DFT (PBEsol) gives MgCdZnTe3 in #44 a bulk modulus of 42 GPa.

N12-SX gives PbSnSeTe in #166 a calculated widest gap near the Fermi level of 0.545 eV and a calculated gap between filled and empty levels of 0.545 eV.

DFT (r2SCAN) gives a neutral B vacancy (site 1 of 2) in Ba2YbB2O6Cl in P21/m (48-atom cell) a mean outward shift of the defect site's first shell of neighbours of -0.028 Å and a largest shift of a host atom of 0.587 Å.

hybrid DFT (HSE06) predicts that the (100) surface of SrCo2Ga2 in I4/mmm (8.3 Å film) (remark: doubtful: the run may have ended in a false, metastable or unconverged electronic or spin state) has a density of states within about 0.2 eV of the Fermi level of 0.207 states/eV per atom and a spin polarisation near the Fermi level of 71.52 %.

DFT (PBEsol) gives the V7Ru (100) surface in #139 (4.2-Å-thick slab) a surface energy of 2.94 J/m2.

TASK gives Sr2Rh4AgSn3 in #115 a density of states within about 0.4 eV of the Fermi level of 0.385 states/eV per atom.

rMS-RPBEl gives Br on the Cl site (site 1 of 2) in Cs2NbOCl5 in #107 (1 out of 20) (remark: doubtful: it includes the strain energy of another functional's geometry) a substitution energy of 0.35 eV.

HISS gives the (010) surface of Ti4CoAl3 in Cm (6.0 Å film) (remark: doubtful: it includes the strain energy of another functional's geometry) a surface energy of 2.03 J/m2.